Q: What does r²SCAN give for Sm5Ru2 (space group C2/c)?
A: The bulk elastic modulus is 58 GPa.

Task: estimate the r²SCAN result for Zn3MnS4 (space group No. 215).
Answer: bulk elastic modulus 74 GPa

Q: What does r²SCAN give for Sr2HoCu2GaO7 (space group No. 46)?
A: The bulk elastic modulus is 124 GPa.

Task: estimate the r²SCAN result for KCu2(SO4)2(OH)2 (space group No. 12).
Answer: bulk elastic modulus 39 GPa

Task: estimate the r2SCAN+rVV10 result for C22H26N4O4 (space group No. 2).
Answer: bulk elastic modulus 15 GPa

Task: estimate the r²SCAN result for Mg2Pt2Ga3 (space group No. 12).
Answer: bulk elastic modulus 108 GPa

Task: estimate the r²SCAN result for WCrB2 (space group No. 38).
Answer: bulk elastic modulus 293 GPa

Q: What does r²SCAN give for Li6MoN4 (space group P42/nmc)?
A: The bulk elastic modulus is 89 GPa.

Q: What does r2SCAN+U give for Sr2V3O9 (space group No. 9)?
A: The bulk elastic modulus is 90 GPa.

Q: What does r²SCAN give for Sc2Mg3Co2 (space group No. 65)?
A: The bulk elastic modulus is 57 GPa.

Task: estimate the r²SCAN result for CaTa3S6 (space group P63/mcm).
Answer: bulk elastic modulus 72 GPa

Task: estimate the r²SCAN result for Y7Cu3 (space group No. 186).
Answer: bulk elastic modulus 53 GPa

Task: estimate the r2SCAN+rVV10 result for Sr3Ge2As4 (space group P21/c).
Answer: bulk elastic modulus 49 GPa

Q: What does r²SCAN give for ordered MgSe0.75S0.25 (space group No. 221)?
A: The bulk elastic modulus is 69 GPa.

Task: estimate the r2SCAN+rVV10 result for Ba2YIn2Bi4 (space group No. 12).
Answer: bulk elastic modulus 33 GPa

Q: What does r2SCAN+U+rVV10 give for TlMo2O2Cl7 (space group No. 2)?
A: The bulk elastic modulus is 18 GPa.

Q: What does r²SCAN give for YMg2Rh4Sn (space group No. 166)?
A: The bulk elastic modulus is 139 GPa.

Q: What does r²SCAN give for BaZn(SO4)2 (space group P-3)?
A: The bulk elastic modulus is 46 GPa.

Task: estimate the r²SCAN result for Sc3Ni2Rh (space group No. 123).
Answer: bulk elastic modulus 127 GPa

Task: estimate the r²SCAN result for Ca2RhIr4B4 (space group No. 69).
Answer: bulk elastic modulus 188 GPa

Q: What does r²SCAN give for Mg4B6O12S (space group No. 217)?
A: The bulk elastic modulus is 176 GPa.

Task: estimate the r²SCAN result for LuAu3Al7 (space group No. 167).
Answer: bulk elastic modulus 115 GPa

Q: What does r2SCAN+rVV10 give for matlockite-type BaIF (space group P4/nmm)?
A: The bulk elastic modulus is 35 GPa.
As measured, BaIF (P4/nmm) has a bulk modulus of 47 GPa.

Task: estimate the r²SCAN result for TaVPt6 (space group P4/mmm).
Answer: bulk elastic modulus 259 GPa

Q: What does r²SCAN give for Y5RhAg4 (space group No. 123)?
A: The bulk elastic modulus is 79 GPa.

Task: estimate the r²SCAN result for CuFeCrSe4 (space group P4122).
Answer: bulk elastic modulus 76 GPa

Q: What does r²SCAN give for MgHfPdZn (space group No. 216)?
A: The bulk elastic modulus is 118 GPa.

Task: estimate the r²SCAN result for La2CrPd3As4 (space group P-4m2).
Answer: bulk elastic modulus 107 GPa

Q: What does r2SCAN+rVV10 give for C16H22O14P4Pr2 (space group No. 2)?
A: The bulk elastic modulus is 35 GPa.

Task: estimate the r²SCAN result for Ba3Cu2Al7 (space group R-3m).
Answer: bulk elastic modulus 54 GPa

Q: What does r2SCAN+U give for ZnInMoF6 (space group P312)?
A: The bulk elastic modulus is 38 GPa.

Task: estimate the r2SCAN+rVV10 result for CaPb2O2Cl2 (space group No. 12).
Answer: bulk elastic modulus 31 GPa